Formula, Symmetry, Theory, Computed band gap [eV]
GdPb11SbTe17, P1, HSE06, 0.91